Computed values

Formula, Space group, Method, Remark, Energy relative to the composition-weighted average of MnBiFe2O6 and MnBiRu2O6 in their R3 forms [meV/atom]
rhombohedral BiFeMnO6Ru, R3, CHGNet 0.3.0 (machine-learned potential), not the ground state; doubtful: the cell and its end members may not have kept one structure, -38.68